Computed values

Calculations on a Si dangling bond (backed by two Si and one O) near the interface of HfSiO4 on Si(001) (0.6 Å into the Si from interface 2, the lower (001) face of Si against HfSiO4, total charge +1, reaction: Si-H → bare Si + H in a nearby bond) with HISS (remark: one path at one site in one model; the products have a lower arrangement; the same calculation in HSE06 missed its lab check) yield a FS energy w.r.t. neutral passivated site + h⁺ at E_VBM(Si) of 1.71 eV.